Calculated properties

compound & system & method & result \\
\hline
first transition state in the aqueous oxidation of the Si-H bond of Si(SiH3)F2-H (a cluster model of silicon) by H2O2 with HCl & 3 further explicit waters, etchant at 1 mol/L, its parts already together, multistep oxidation; at this point: Si-O forms and H transfer & B3LYP-D4/C-PCM & Si(central)–H(leaving) bond length 1.480 Å; magnitude of the unstable-mode frequency 434 cm⁻¹; silicon–oxygen separation along the forming bond 1.975 Å; angle between the forming bond and the leaving-group bond 80 ° \\
Br + SiH3N(CH3)2 → HBr + SiH2N(CH3)2 (abstraction, gas phase) & - & ωB97X-D3(BJ) & internuclear separation of the reacting Si–H bond in the first reactant 1.49 Å; first-reactant Mayer bond order for the Si–H bond that undergoes reaction 0.95; atomic charge of Si in the first reactant from Hirshfeld population analysis 0.34 e \\
the intermediate in the aqueous cleavage of the Si-H bond of SiH(SiH3)F-H (a cluster model of silicon) by HF2⁻ & 3 further explicit waters, etchant at 1 mol/L, associative path; at this point: adduct & B3LYP-D4/C-PCM & Si(central)–H(leaving) bond length 1.485 Å \\
first transition state in the aqueous oxidation of the Si-H bond of SiH(SiH3)2-H (a cluster model of silicon) by H2O2 & 4 further explicit waters, etchant at 1 mol/L, multistep oxidation; at this point: Si-O forms and 2 H transfers & B3LYP-D4/C-PCM & Si(central)–H(leaving) bond length 1.495 Å; magnitude of the unstable-mode frequency 631 cm⁻¹; silicon–oxygen separation along the forming bond 2.071 Å; angle between the forming bond and the leaving-group bond 78 ° \\
exchange reaction SiF4(g) + SiH2Cl2(g) → SiHF3(g) + SiHCl2F(g) & - & ωB97X-D3(BJ) & length of the new silicon–hydrogen bond in the first reaction product 1.46 Å; Mayer bond order of the first product's new silicon–hydrogen bond 0.97; q_Si (Hirshfeld, product 1) 0.61 e; length of the newly formed Si–F bond in the second product 1.59 Å; Mayer's bond order for the new silicon-fluorine bond in the second-listed product 1.15; net charge on Si in the second product from Hirshfeld population analysis 0.43 e \\
second transition state in the aqueous oxidation of the Si-H bond of Si(SiH3)2F-H (a cluster model of silicon) by ClO⁻ & 3 further explicit waters, etchant at 1 mol/L, multistep oxidation; at this point: H-O forms, Si-H breaks and O-Cl breaks & B3LYP-D4/C-PCM & Si(central)–H(leaving) bond length 1.602 Å; magnitude of the unstable-mode frequency 431 cm⁻¹ \\
first transition state in the aqueous cleavage of the Si-H bond of SiF3-H by HF with H3O⁺ & 3 further explicit waters, etchant at 1 mol/L, its parts already together, associative path; at this point: Si-F forms, Si-O forms and H transfer & B3LYP-D4/C-PCM & Si(central)–H(leaving) bond length 1.460 Å; magnitude of the unstable-mode frequency 114 cm⁻¹ \\